* alpha-YSF (P4/nmm): HSE06 hybrid DFT theoretical Eg 2.24 eV
* La₃Pt₃Bi₄ intermetallic (I4̄3d, #220): r2SCAN+rVV10 magnetic moment 0.00 μB per atom
* LiFeO(AsO₄) (P1̄, #2): r2SCAN+U mean atomic volume 10.6 Å³/atom
* SrCo₄O₈ (strontium cobalt oxide) (C2/m, #12): r2SCAN+U mean atomic volume 12.3 Å³/atom
* YHSe (P6̄m2, #187): HSE06 hybrid DFT formation enthalpy -1.63 eV atom⁻¹
* Sc₆Ni₅Al₇ intermetallic (P6̄, #174): DFT (PBE) mean atomic volume 16.4 Å³/atom
* LuYN2 (R-3m): r2SCAN meta-GGA density ρ 8.68 g/cm^3, signed distance to the hull of all other phases (positive above) 8 meV per atom, cohesive energy 6.51 eV atom⁻¹
* ThCo₂B₆ (thorium cobalt boride) (Immm, #71): r2SCAN meta-GGA theoretical Eg 0.00 eV